CsYCdSe3 (Cmcm, orthorhombic), point defect Cd_Cs, under the most favorable growth conditions for the defect by r2SCAN+rVV10 with HSE06 band edges => charge-state +1 formation energy (EF at the VB maximum) 0.17 eV, charge-state 0 formation energy (EF at the VB maximum) 1.83 eV, charge-state -1 formation energy (EF at the VB maximum) 3.25 eV